When MgCoO$_{2}$ (Pmn2$_{1}$) is calculated with PBE+U (remark: not the ground state), the conduction-band effective mass is 0.29 m0.
When GeBi2Sb2S7 (P3m1) is calculated with LDA, the conduction-band effective mass is 0.21 m0.
When ordered MgS$_{0.5}$Se$_{0.375}$Te$_{0.125}$ (P3m1) (+2.25% isotropic strain within the (0001) plane) is calculated with PBE, the conduction-band effective mass is 0.23 m0.
We ran PBE on Cu$_{3}$TaAs$_{2}$I$_{2}$ (Cmm2) (+1.5% biaxial strain in (010), no Poisson relaxation) and found that its conduction-band effective mass is 1.32 m0.
We ran r2SCAN on InGaO$_{3}$ (Cm) ([010] axis strained uniaxially by -2%) and found that its conduction-band effective mass is 0.21 m0.
When Al4PAs3 (Amm2) is calculated with PBEsol+D3, the conduction-band effective mass is 0.29 m0.
We ran PBEsol on orthorhombic perovskite MgGeO$_{3}$ (+1% isotropic strain within the (001) plane) and found that its conduction-band effective mass is 0.37 m0.
We ran r2SCAN on CaZn3O4 (Pmm2) and found that its conduction-band effective mass is 0.27 m0.